[vdW-DF] CoPdSn2 (P-3m1): Debye temperature from elastic constants = 241.5 K
[LDA] Pb2ZrO2Se2 (I4/mmm): Debye temperature from elastic constants = 301.0 K
[GGA-PBEsol] Mg2ZnBN3 (P63/mmc, no. 194): Debye temperature from elastic constants = 506.6 K
[r²SCAN] Sb2S3 (P21/m, no. 11): Debye temperature from elastic constants = 194.1 K [experiment: Sb2S3 (orthorhombic, Pnma): Debye temperature = 310 K]
[MACE-MPA-0 (machine-learned potential)] RuCo3Ni (Imm2, no. 44): Debye temperature from elastic constants = 507.3 K
[HSE] PdPtSi2 (Pmc21, no. 26): Debye temperature from elastic constants = 369.9 K
[GGA-PBEsol] V11Ir (Immm, no. 71): Debye temperature from elastic constants = 398.7 K
[GGA-PBEsol] δ-AuSn: Debye temperature from elastic constants = 168.9 K
[r²SCAN] Rb2AuBi (Cmcm, no. 63): Debye temperature from elastic constants = 95.74 K
[r²SCAN] Ti2ZrMoC4 (C2/m, no. 12): Debye temperature from elastic constants = 821.1 K
[GGA-PBEsol] Li3NbSeTe3 (R3m, no. 160): Debye temperature from elastic constants = 106.2 K
[r²SCAN] Ba3SnS4 (Pmm2, no. 25): Debye temperature from elastic constants = 212.3 K
[r²SCAN] TiO2-II: Debye temperature from elastic constants = 728.3 K [experiment: TiO2 (phase not stated): Debye temperature = 782 K]
[HSE] W5Al (C2/m): Debye temperature from elastic constants = 382.5 K
[LDA] SnFe3 (Pm-3m): Debye temperature from elastic constants = 386.0 K
[rev-vdW-DF2] ZnTe (Pnma, no. 62): Debye temperature from elastic constants = 163.2 K [experiment: ZnTe (zinc blende, F-43m): Debye temperature = 215 K (effective value from Lamb-Mössbauer factor, 67Zn Mössbauer recoil-free fraction)]